trigonal Pt3TiS6Te2 (space group P3m1, #156) / rVV10 / volume per atom: 21.4 Å³/atom